Simulation summary

When hexagonal ordered LaZn0.5Cd1.5 in P-6m2, no. 187 is calculated with rSCAN (remark: doubtful: it includes the strain energy of another functional's geometry), the LaCd2–LaZn2 mixing energy (P6/mmm endmembers as reference) is 22.19 meV per atom.